{"compound": "Ac2CoN2", "space_group": "I4/mmm", "method": "DFT (PBEsol)", "modulus of rigidity (G) [GPa]": 51, "Young's modulus [GPa]": 133}
{"compound": "Cu2B2O5", "space_group": "P-1", "method": "r2SCAN+U", "heat of formation [eV/atom]": -1.79}
{"compound": "Al2 Ge1 Mg1 N4", "space_group": "No. 7", "method": "r2SCAN meta-GGA", "atomic volume [A^3/atom]": 11.0}
{"compound": "Be2 Ir1 O4", "space_group": "No. 122", "method": "r2SCAN meta-GGA", "atomic volume [A^3/atom]": 10.5}